First-principles data

crystal & system & theory & mean distance to the nearest neighbour [Å] & height between the outermost atoms [Å] & distance from a replaced site to the nearest atom of the rest of the film [Å] \\
\hline
ordered Mg$_{0.5}$Zn$_{0.5}$ & (100)-oriented slab, approximately 8 Å in thickness, {11-20}-oriented in the parent hexagonal frame, indium in place of the outermost magnesium & GGA-PBE & 2.773 & 6.392 & 2.853 \\